DFT results

When monoclinic Ga<sub>2</sub>Si<sub>2</sub>O<sub>7</sub> (C2/m, #12) (on the lattice of Al2Si2O7) is calculated with sX-LDA, the calculated smallest direct gap is 6.106 eV.